Formula, Symmetry, Method, Result
Yb₂Cu₂In, "P4/mbm, #127", DFT-r2SCAN, total magnetic moment per atom 0.0 Bohr magnetons per atom
SrNiSi3, I4mm, DFT-r2SCAN, density 4.50 g/cm3; crystal binding energy relative to isolated atoms 4.54 eV/atom; total DOS at the Fermi energy 0.31 per eV per atom